ZrSi2 (Cmcm), C49 structure, axes c < a < b, in shear on (100) along [001], other stresses relaxed / r2SCAN meta-GGA / volume change (at 1.4% shear strain) 0.0 % / volume change (at 3.5% shear strain) 0.2 % / volume change (at 7% shear strain) 0.7 % / volume change (at 10.5% shear strain) 1.5 %
amorphous indium gallium zinc oxide with an atomic ratio of In:Ga:Zn = 3:1:1, O atom (bonded to 1 In, 1 Ga and 1 Zn; 3.07 Å from the defect) at an O vacancy (charge 0; the missing O was bonded to 2 In and 1 Ga; nearest metals In at 1.6 Å, Ga at 1.7 Å, In at 2.2 Å, In at 3.1 Å and Zn at 3.5 Å) / LAK on r²SCAN geometries (remark: such values missed their lab check; a learned potential made the glass; the sign means little, as η is near 1) / quadrupole coupling C_Q of ¹⁷O 3.95 MHz
α-cristobalite SiO2(101) surface with 4.9 single silanol groups/nm², reaction O-H* + O-Zr(NMe2)3* → (O)2Zr(NMe2)2* + HNMe2 (later ligand exchange; following O-H* + Zr(NMe2)4 → O-Zr(NMe2)3* + HNMe2; the grafted Zr is bonded to one O and one OH of the surface), 1.63 nm² cell / r²SCAN+rVV10 (remark: the starting surface has a lower form) / length of the new Zr-O bond in the product 2.00 Å
amorphous indium gallium zinc oxide with an atomic ratio of In:Ga:Zn = 2:3:1, O atom (neighbours Ga at 1.90 Å (which has 4 O), In at 2.11 Å (5 O), In at 2.25 Å (5 O), In at 2.29 Å (4 O); 2.61 Å from the defect) at an O vacancy with one H 3.4 Å away (charge 0; as H on metal; the missing O was bonded to 2 In and 2 Ga; the metals nearest to the vacant site are In at 2.2 Å, In at 2.3 Å, Zn at 2.4 Å, In at 2.7 Å and Ga at 3.2 Å) / HSE06 on r²SCAN geometries (remark: not checked against measurements; a learned potential made the glass; this form is never the stable one in HSE06) / isotropic ¹⁷O hyperfine coupling -186 MHz / principal ¹⁷O hyperfine value (smallest in size) -173 MHz / principal ¹⁷O hyperfine value (middle in size) -177 MHz / principal ¹⁷O hyperfine value (largest in size) -209 MHz
diamond cubic Si, B-Se pair (B_Si–Se_Si), net spin 0 μB at charge +1 and 1 μB at charge 0 / r2SCAN meta-GGA (remark: from an extrapolated curve; such barriers missed their lab check, and real ones can be far lower) / classical capture barrier from the configuration-coordinate curves (electron capture at charge +1) 0.56 eV
ordered Mg0.5Zn0.5Se (P-4m2), Ag incorporated on the Zn sublattice (Ag_Zn), an ordered alloy / r²SCAN+rVV10 / unpaired electrons (charge 0) 1 / unpaired electrons (charge -1) 0.0
a single Al adatom on bare α-Al2O3(0001) / HSE06+D3(BJ)//r²SCAN+rVV10 (remark: the same calculation in r2SCAN+rVV10 missed its lab check on metal adatoms) / adsorption energy from the free atom (negative if bound) -2.714 eV
amorphous In-Ga-Zn oxide (In:Ga:Zn = 2:1:3), Zn atom (bonded to 4 O at 1.88 to 2.09 Å), defect-free, quenched sample 4 / HSE06 on r²SCAN geometries (remark: such values missed their lab check; a learned potential made the glass) / quadrupole coupling C_Q of ⁶⁷Zn -23.5 MHz
Ti3SiC2 (P6_3/mmc), vanadium interstitial / r2SCAN meta-GGA / Bader charge of V 0.21 e / magnetic moment of V 1.29 μB / relaxation volume 12.5 Å³ / shortest V-Si distance 2.31 Å / shortest V-Ti distance 2.50 Å
bulk InSb (F-43m) in which 6.25% of the indium sites are occupied by silicon (impurity density 9.0×10²⁰ cm⁻³), periodic array of neutral dopants, at the undoped r2SCAN+rVV10 lattice, no spin-orbit coupling / TASK on r²SCAN geometries (remark: not checked against measurements) / band velocity relative to the undoped band's (corrected for the array's band folding, at the Fermi surface) 0.99 / spectral weight kept by the unfolded band (at the Fermi surface) 81 % / share of the band on Si (at the Fermi surface) 7.3 % / share of the band on the replaced atom before doping (at the Fermi surface) 3.0 %
amorphous Ga-Zn oxide (Ga:Zn = 1:5), Zn atom (bonded to 4 O; 2.41 Å from the defect) at interstitial H (charge +1; as a hydroxyl; nearest metals Zn at 2.3 Å, Zn at 2.3 Å, Zn at 2.4 Å, Zn at 2.6 Å and Zn at 2.9 Å) / r2SCAN meta-GGA (remark: such values missed their lab check; a learned potential made the glass) / quadrupole coupling C_Q of ⁶⁷Zn -29.1 MHz / field-gradient asymmetry η 0.53
SiH2OCH(CH3)2* dissociation into CH3CH(CH3)O* and SiH2* on the Si/Ti-terminated Ti5Si3(0001) surface / rev-vdW-DF2 (remark: this method missed its lab check; the program warned about an electronic state; the barrier may be too low, as DFT didn't follow the whole path) / activation barrier from the adsorbed reactant 0.47 eV